Computed values

| formula | case | method | remark | thermodynamic charge transition level ε(+1/-2) referenced to the In₀.₅Ga₀.₅As valence band maximum [eV] |
|---|---|---|---|---|
| an In vacancy near the interface of Al2O3 on In0.5Ga0.5As(110) | 7.0 Å into the In0.5Ga0.5As from interface 2, the lower (110) face of In0.5Ga0.5As against Al2O3, at a site bonded to 4 As | TASK | one site in one model; the defect moves or rebonds away from this site; the same calculation in HSE06 missed its lab check | 0.26 |